Computed values

MnSr2S2F2 (P-4m2, No. 115) / PBEsol / largest spin moment on one atom 3.811 μB